Computed values

## B2 PdAl, (110) slab, 6.5 Å slab
PBEsol results
mean distance to the nearest neighbour: 2.589 Å
distance between the film's outermost nuclei: 4.404 Å
shortest distance between two atoms: 2.538 Å